DFT results

[DFT-r2SCAN] Y3CuO6 (P-1), (001) surface, ending in half a plane of O over Cu and, on the other side, ending in half a plane of O over O and Y: average surface energy = 1.46 J/m², mean direction-averaged surface stress (tensile positive) = -1.2 N/m
[r2SCAN+rVV10] ZnC4N2S4O8F12 (P21/c): heat of formation = -1.33 eV per atom
[DFT-HSE06] Li2PtH6 (Fm-3m, #225), Li self-interstitial: (0/1+) charge transition level above the VBM = 3.86 eV, (0/1+) charge transition level below the CBM = 0.03 eV
[r2SCAN+rVV10] ordered GaSb0.75As0.25(210) surface (P-43m, #215), Ga termination above 2 Sb, from the bulk band edges: conduction band minimum below the vacuum level = 4.43 eV
[r2SCAN with HSE06 band edges] RuPS (P21/c), N on S's site, in the growth that favours it most: defect formation energy at mid-gap = 2.77 eV
[r2SCAN with HSE06 band edges] double perovskite Sr2YSbO6, Si on the Sb site, at the chemical potential limit most favorable to the defect (remark: further charges may be stable): defect formation energy at mid-gap = 1.93 eV
[DFT-HSE06] Cs2TlBr5(001) surface (Pnma, #62), CsBr3 termination above Tl, from the bulk band edges: IP = 6.67 eV
[DFT-r2SCAN] hexagonal La2O3, O diffusion via vacancies, doubly positive (remark: not checked against measurements): single-hop diffusion barrier at the shortest hop distance of 2.89 Å = 0.69 eV
[DFT-HSE06] cinnabar-type HgSe (P3221), interstitial H: (0/1+) charge transition level above the VBM = 1.41 eV, (0/1+) charge transition level below the CBM = 0.01 eV
[DFT-r2SCAN] L21 Co2VAl(111) surface, half a layer of Co termination above Al: work function Φ = 3.93 eV
[r2SCAN+rVV10 with HSE06 band edges] trigonal Te (P3121), interstitial Li, in the growth that favours it most: defect formation energy at mid-gap = 0.78 eV
[DFT-r2SCAN] La3Ir0.75Ta0.25O7 (Cmcm, #63), random-alloy phase: atomic volume = 14.7 Å3/atom
[r2SCAN+rVV10 with HSE06 band edges] CdGaSbS (R3m, #160), Li on the Cd site: (1-/0) charge transition level above the VBM = 0.03 eV, (1-/0) charge transition level below the CBM = 0.88 eV
[DFT-r2SCAN] Mo3Cr2MnB4(010) surface (Amm2, #38), Mo termination above 2 Cr: work function Φ = 4.63 eV
[DFT-HSE06] ScInGe2O7 (C2/m), random alloy: theoretical Eg = 4.73 eV
[DFT-r2SCAN] La1.25In0.75O3 (Ia-3, #206), random-alloy phase (remark: The cell didn't keep the structure that is given, since its atoms moved up to 0.9 Å from their sites, so its values are those of a distorted form): average In–O bond length = 2.27 angstrom, average La–O bond length = 2.43 angstrom
[r2SCAN+rVV10 with HSE06 band edges] AgMg2InSe4 (Cm), Ni on Mg's site, site 2a at 0.23 0 0.58, in the growth that favours it most (remark: further charges may be stable): defect formation energy at mid-gap = 0.61 eV
[r2SCAN+rVV10] Sr2PdZn (R3m, #160): Pd–Zn nearest-neighbor distance = 2.54 angstrom, Sr–Pd nearest-neighbor distance = 3.25 angstrom, Sr–Zn nearest-neighbor distance = 3.25 angstrom
[DFT-r2SCAN] Tm2Ti2O7 (Fd-3m, #227), excess electron self-trapped as a small polaron: trapping energy = 0.54 eV, level depth from the CBM (E_CBM − E) = 1.46 eV, distortion energy E_dist = 0.92 eV, hopping energy barrier E_hop = 0.09 eV
[r2SCAN with HSE06 band edges] Sr3CaHf4O12 (Pm), Ca vacancy, in the growth that favours it most: defect formation energy at mid-gap = 0.08 eV
[r2SCAN+rVV10] KAgSe (P4/nmm, #129): heat of formation = -0.80 eV per atom
[DFT-r2SCAN] CaRu2Al10(001) surface (Cmcm, #63), CaAl4 termination above Al: work function Φ = 4.09 eV
[DFT-r2SCAN] NbSiAs(100) surface (P4/nmm, #129), NbSiAs termination above NbSiAs: isotropic part of the surface stress tensor (positive for tension) = 0.9 N/m
[DFT-r2SCAN] L12 Cu3Au (Pm-3m, #221), dilute Al impurity (remark: it replaces Cu): ΔH_sol at saturation = 0.09 eV, solute misfit volume = 2.5 Å³ per solute atom
[DFT-HSE06] CuBe2GaSe4(101) surface (I-42m, #121), half a layer of Cu termination above Se, from the bulk band edges: conduction band minimum below the vacuum level = 3.02 eV
[r2SCAN+rVV10] ordered Ba0.25Sr0.25Ca0.5Te(10-1) surface (P2/m, #10), BaCaTe2 termination above Te, from the bulk band edges: conduction band minimum below the vacuum level = 2.59 eV
[DFT-r2SCAN] half-Heusler HoAuPb(110) surface, HoAuPb termination above HoAuPb: shift of the outer Ho atoms toward the vacuum, relative to the slab midplane = -0.16 angstrom, shift of the outer Au atoms toward the vacuum, relative to the slab midplane = -0.03 angstrom, shift of the outer Pb atoms toward the vacuum, relative to the slab midplane = 0.36 angstrom
[DFT-HSE06] CsNaMoO4·2H2O(001) surface (P212121, #19), Na termination above O, from the bulk band edges: IP = 7.30 eV
[DFT-r2SCAN] SrCaCuSi3 (Fmmm), (001) surface, ending in half a plane of Sr over 2 Si: work function Φ = 2.61 eV
[PBE0] alpha-quartz SiO2 (P3221), S on O's site next to a vacancy of Si (remark: S_O–v_Si(-4) may not be converged; v_Si(-4) may not be converged): binding energy (S(O)⁰ + Va(Si)⁴⁻ -> (S(O)-Va(Si))⁴⁻, isolated defects minus complex) = 1.40 eV
[DFT-HSE06] BaGeTeO6 (P-6c2, #188), Ni on the Te site (remark: further charges may be stable): (3-/2-) charge transition level above the VBM = 4.49 eV, (3-/2-) charge transition level below the CBM = 0.46 eV
[DFT-r2SCAN] monoclinic HfO2, pair made of N on the O site and S on the O site (remark: the host may rearrange around N_O–S_O(+3); a level of N_O–S_O may be missing): (1+/3+) charge transition level above the VBM = 1.03 eV